Compound, Symmetry, System, Method, Net moment [μB/atom]
Al₄CuCo₅, P4/mmm, pressure: 10 GPa, DFT-PBEsol, 0.1